A Sc_Tl⁰ center (site 2 of 2) in ScTl2InBr6 in #146 (30-atom cell, from the pure elements) was studied in DFT (LDA) (remark: doubtful: it includes the strain energy of another functional's geometry), where its E_f equals 0.2 eV. Within rev-vdW-DF2, a neutral Sb vacancy in La2AsSb in P63/mmc (32-atom cell, from the pure elements) (remark: doubtful: it includes the strain energy of another functional's geometry) is found to have an E_f of 2.9 eV. A neutral P vacancy in Zr4PN2 in Cmcm (28-atom cell, from the pure elements) was studied in PET-OMat-S (machine-learned potential), where its E_f equals 2.9 eV. A Se_Te⁰ center in Zn3Se2Te in #156 (24-atom cell, from the pure elements) was studied in DFT-PBEsol, where its E_f equals -0.6 eV.